DFT results

NaHf₄Ru₃Au₂(001) surface in P4/mmm, #123
functional: r2SCAN
work function: 1.56 eV

ZnAlAsSe in R3m, #160
functional: r²SCAN+rVV10
magnetic moment: 0.00 μB per atom

MgRhP in Pnma, #62
functional: r2SCAN
theoretical band gap: 0.00 eV

A15 Nb₃Rh(110) surface
functional: PBE
surface energy: 2.65 J/m²